Calculated properties

Compound; Space group; System; Method; Remark; E_form [eV/atom]
NiClBr; -; 2D sheet; MACE-MPA-0+D3(BJ) (machine-learned potential); -; -0.63
MnCoP4; P2/m; -; DFT-LDA; doubtful: it includes the strain energy of another functional's geometry; -0.65